According to DFT (r2SCAN), Ti2InC MAX phase has an interband ε_2 at 3 eV of 13 and an interband ε_2 at 5 eV of 11.
At the DFT (r2SCAN) level, La1 Pt1 Rh1 (Imma, No. 74) shows a bulk elastic modulus of 153 GPa.